First-principles data

interstitial hydrogen near the interface between HfSiO$_4$ and Si(001), 0.1 Å into the Si from interface 2, the lower (001) face of Si against HfSiO4, bonded to 1 O at charge +1, bonded to 1 Si at charge -1 by HSE06 (remark: one site in one model; its rebonding leaves an atom further out short of a bond; this method missed its lab check) => E$_t$ − E$_v$ (+1/-1), Si 0.78 eV, distance of the (+1/-1) trap level below E$_C$ of Si 0.35 eV, +1/-1 trap level above the valence band edge of amorphous HfSiO$_4$ 4.11 eV, separation between the amorphous HfSiO$_4$ conduction-band edge and the +1/-1 trap level, E$_C$ − E$_t$ 1.78 eV